Simulation summary

According to optB88-vdW//rev-vdW-DF2, breakdown of CCHCCHC already adsorbed on ruthenium (10-11) into CHCCHC* and adsorbed C (remark: the same calculation in rev-vdW-DF2 missed its lab check) has a forward activation barrier from the adsorbed reactant of 0.55 eV.
According to rev-vdW-DF2, the reaction MoF* → Mo* + F* on Mo(110) precovered with 10.7 F per nm² (supercell area of 1.12 nm²) (remark: this method missed its lab check on clean surfaces' barriers; the layer rearranges into a higher form than its reference, and a lower one may exist; the layer has a lower arrangement that the search missed; the saddle has no imaginary mode on a rigid slab) has a forward activation barrier from the adsorbed reactant of 0.48 eV and a transition-state energy relative to the separately adsorbed products of 0.34 eV.